1. rutile titanium dioxide, biaxially strained by +0.75% in the (001) plane: GFN1-xTB (tight binding) electron band mass 1.17 mₑ [experiment: unstrained TiO2 (anatase, I41/amd): electron mass = 1 m_e (smallest effective mass, slightly oxygen-deficient)]
2. trigonal In₈Se₇S (space group P3m1), shear strain of +0.75% between the [112̄0] and [0001] directions: PBE+D3(BJ) electron band mass 0.07 mₑ
3. cadmoselite (cadmium selenide), P = 2 GPa: r2SCAN electron band mass 0.10 mₑ [experiment: CdSe (wurtzite, P63mc) at ambient pressure: electron mass = 0.13 m_e (300 K)]
4. Hf2ZrTiO8 (space group Pmm2), +2% biaxial strain in the (001) plane, other dimensions held: PBE electron band mass 1.47 mₑ
5. SiTeO4 (space group Cmmm): PBEsol (remark: doubtful: the gap is so narrow that the bands may be inverted) electron band mass 0.97 mₑ
6. La2YAlO6 (space group P4/mmm): r2SCAN electron band mass 0.74 mₑ
7. cubic Sr₂ZrTiO₆ (space group Fm3̄m): PBE electron band mass 0.60 mₑ
8. monoclinic Pb₈S₃Se₅ (space group Pm): rev-vdW-DF2 (remark: doubtful) electron band mass 0.14 mₑ
9. trigonal MgZnSSe (space group P3m1), biaxially strained by +1.2% in the (0001) plane: PBEsol electron band mass 0.15 mₑ
10. tetragonal Ga₅PAs₄ (space group I4̄): PBE electron band mass 0.03 mₑ
11. germanium monosulfide, 2D sheet, +1.6% in-plane uniaxial strain perpendicular to the shortest lattice vector: GLLB-SC electron band mass 0.20 mₑ
12. quartz-type gallium phosphate, biaxially strained by +1.5% in the (0001) plane: PBE (remark: doubtful: the differences between the cells may be largely numerical noise or rounding) electron band mass 0.52 mₑ
13. Pb2SnTiO6 (space group P21/c), +3% biaxial strain in the (001) plane: LDA electron band mass 0.43 mₑ
14. tetragonal CaZn₃O₄ (space group I4̄2m), under uniaxial strain of +0.5% in the [100] direction: LDA electron band mass 0.27 mₑ
15. ScCu2InO4 (space group C2/m), -4.5% biaxial strain in the (010) plane, other dimensions held: LDA electron band mass 0.50 mₑ
16. cubic Tl₂TeCl₆ (space group Fm3̄m), +2% uniaxial deformation along [001], cell otherwise fixed: LDA electron band mass 0.43 mₑ